Computed values

N on Si's site near the interface of pseudomorphic Si0.75Ge0.25 on Si(001), 2.4 Å into the Si from interface 1, at a site bonded to 4 Si | hybrid DFT (HSE06) (remark: one site in one model; this method missed its lab check) | vertical level above valence band of Si0.75Ge0.25 (charge 0 to -1): 0.81 eV | relaxation energy after the vertical transition (charge 0 to -1): 0.19 eV | vertical level above valence band of Si0.75Ge0.25 (charge -1 to 0): 0.34 eV | relaxation energy after the vertical transition (charge -1 to 0): 0.28 eV | mass-weighted displacement ΔQ between the charge states (0/-1): 2.2 amu^½ Å
Si vacancy near the interface of nitrided SiO2 on Si0.75Ge0.25(110) strained to Si, at a depth of 8.5 Å in the Si₀.₇₅Ge₀.₂₅ from interface 1, with 3 Ge + 1 Si as nearest neighbors | hybrid DFT (HSE06) (remark: one site in one model; one charge is only metastable; this method missed its lab check) | vertical level above valence band of Si0.75Ge0.25 (charge +2 to +1): -0.08 eV | relaxation energy after the vertical transition (charge +2 to +1): 0.16 eV | vertical level above valence band of Si0.75Ge0.25 (charge +1 to +2): -0.38 eV | relaxation energy after the vertical transition (charge +1 to +2): 0.15 eV | mass-weighted displacement ΔQ between the charge states (+2/+1): 4.6 amu^½ Å